{"formula": "breakdown of CHCCC already adsorbed on molybdenum (110) into CHC* and C2*", "xc": "RPBE//rev-vdW-DF2", "remark": "not checked against measurements", "reaction energy (each species adsorbed separately) [eV]": -0.98}
{"formula": "reaction Ru(C2H5)Cp(CO)2* → Ru(C2H5)Cp(CO)* + CO* on Ru(0001)", "xc": "RPBE//rev-vdW-DF2", "remark": "this method puts whole depositions too far uphill", "reaction energy (each species adsorbed separately) [eV]": -0.71}